## α-gallia (R$\bar{3}$c), substitutional sodium on the gallium site (NaGa), net charge -2 e
DFT-PBEsol results
on-site spring constant k$_{min}$ of sodium in the most compliant direction: 6.7 eV/Å²
intermediate principal value of the onsite force-constant tensor Φ$_{ii}$ of the sodium atom: 10.4 eV/Å²
largest eigenvalue of the on-site force-constant matrix of Na: 10.4 eV/Å²

## m-hafnium dioxide, substitutional sodium on the hafnium site (NaHf), net charge -3 e
DFT-HSE06 results
on-site spring constant k$_{min}$ of sodium in the most compliant direction: 5.3 eV/Å²
intermediate principal value of the onsite force-constant tensor Φ$_{ii}$ of the sodium atom: 7.0 eV/Å²
largest eigenvalue of the on-site force-constant matrix of Na: 7.7 eV/Å²

## C (Fd-3m), interstitial Na, charge +1
DFT-PBEsol results
remark: from a small supercell, whose images affect the defect strongly
isotropic on-site force constant of Na: 54.1 eV/Å²